formula; system; theory; remark; ⁶⁷Zn C_Q [MHz]; electric-field-gradient (EFG) asymmetry η
underdense amorphous InGaZnO4 of density 4.75 g/cm³; "Zn atom (bonded to 3 O; 3.12 Å from the defect) at interstitial H (charge -1; as a hydroxyl; nearest metals Zn at 2.6 Å, In at 2.8 Å, In at 2.8 Å, Zn at 2.9 Å and Zn at 3.1 Å)"; r²SCAN; "such values missed their lab check; a learned potential made the glass; it may ionize in a larger cell; metals trap two of the electrons, and in HSE06 such forms are almost never as stable as charge +1"; 48.5; 0.65